We ran GGA-PBEsol on Sn2Au4SbBi (I4/mmm) and found that its incompressibility is 87 GPa.
We ran r²SCAN on NaGaSTe (Cc) and found that its incompressibility is 29 GPa.
We ran PET-OMat-S (machine-learned potential) on Ta2TiNb3 (R-3m) and found that its incompressibility is 167 GPa.
We ran PET-OMat-S (machine-learned potential) on BaCrNiAs2 (I-4m2) and found that its incompressibility is 60 GPa.
When fcc Pb is calculated with LAK, the incompressibility is 32 GPa. Experiment gives it a bulk modulus of 41 GPa (approximate value).
We ran PET-OMat-S+D3(BJ) (machine-learned potential) on AlPSiS (P3m1) and found that its incompressibility is 42 GPa.
We ran PET-OMat-S (machine-learned potential) on Sr2Zn3O5 (Immm) and found that its incompressibility is 105 GPa.
When TiMo6 (R-3m) is calculated with GGA-PBEsol, the incompressibility is 255 GPa.